DFT results

Calculations on the indium gallium arsenide In2GaAs3 [Cm] with PBE+D3 yield a cell volume per atom of 27 Å³/atom.

Calculations on the cadmium zinc antimonide CdZn2Sb2 [P-3m1] with CHGNet 0.3.0 (machine-learned potential) yield a cell volume per atom of 25 Å³/atom.

Calculations on the tin silicide Sn5Si3 [P3m1] with DFT (PBEsol) yield a theoretical density of 4.902 g/cc, a mean nearest-neighbour (NN) spacing of 2.600 Å, a cell parameter a of 4.301 Å, a lattice constant c of 14.33 Å and an average of the 4 shortest interatomic distances from the Sn site of 2.710 Å.

With SCAN, we obtain for the zirconium ruthenium nickel silicide ZrRuNiSi2 [I-4m2] an electronic DOS in a window of about ±0.2 eV centered on the Fermi energy of 0.435 states/eV per atom.